DFT results

crystal  space group  case  functional  result
PbS (100) [Fm-3m] on BaGeO3 (001) [P2_12_12_1]  -  -  r2SCAN+rVV10  W_sep 0.481 J/m2; minimum atom–atom distance between film and substrate 2.46 Å; interface dipole 1.00 eV
BiVO4 (010) [C2/c]/YCuO2 (10-10) [P6_3/mmc] heterostructure  -  -  r2SCAN+rVV10 with HSE06 band edges  valence band step from YCuO2 to BiVO4 -0.758 eV; conduction band step from YCuO2 to BiVO4 -1.55 eV
tetragonal Re20Zn3Al7  P4/mmm, #123  -  DFT (r2SCAN)  density ρ 16.00 g cm⁻³; N(EF) 0.47 per eV per atom
MgPd11P2  P4/mmm  partner: Cu(001)  DFT (r2SCAN)  work of adhesion Wad on Cu(001) (r2SCAN) 3.27 J/m2; wetting ratio with the copper (001) surface calculated using the r²SCAN meta-GGA 0.94